Calculated properties

A surface Ti atom (bonded to 5 N, and to O of the adsorbate; level with the adsorbate-free surface's top heavy atom; one of 3 alike) beside the adsorbed product of the step Ti(OiPr)4 → Ti(OiPr)3* + OiPr* on bare TiN(100) surface (surface coverage 0.86 nm⁻²) was studied in r2SCAN+rVV10 (remark: not fully relaxed in its magnetic state; the product may have lower forms), where its shortest bond length Ti-N equals 2.07 Å, its longest bond length Ti-N equals 2.17 Å and its bond length Ti-O (to the adsorbate) equals 2.17 Å.